Calculated properties

compound & space group & system & theory & remark & result \\
\hline
FeCa$_{2}$N$_{2}$ & C2/m & - & DFT-PBEsol & not the ground state & net spin moment 0.39 μ_B/atom \\
Ni$_{3}$Cu$_{5}$ & Cmmm & - & PBEsol+DMFT & - & maximum dynamically screened moment of a d shell in the paramagnetic state 0.260 μB; largest equal-time local magnetic moment of any d shell 0.993 μB; quasiparticle mass renormalization 1.737 \\
Cs$_{3}$AsS$_{4}$ & I$\bar{4}$3m & - & AM05 & - & theoretical band gap 2.22 eV \\
VTiCSi & P$\bar{3}$m1 & - & DFT-PBEsol & without LO-TO splitting & maximum zone-center phonon frequency (no LO-TO splitting) 683 cm^-1 \\
CdAg$_{2}$GeSeTe$_{3}$ & P1 & - & DFT (LDA) & doubtful: it includes the strain energy of another functional's geometry & energy per atom referenced to the Cm-ordered phase with 50% unlike pairs 0.065 meV atom⁻¹ \\
Pd$_{2}$Co$_{3}$Fe$_{3}$ & P4mm & at 12 GPa & DFT-r2SCAN & - & net spin moment 1.83 μ_B/atom \\
SrPdAl2 & P21/m & - & DFT-r2SCAN & - & formation energy per atom -0.67 eV/atom \\
Pb$_{3}$Co$_{2}$ & P$\bar{4}$c2 & - & DFT-PBEsol & doubtful & near-Fermi-level density of states (DOS, window half-width ≈ 0.4 eV) 0.763 states/eV per atom \\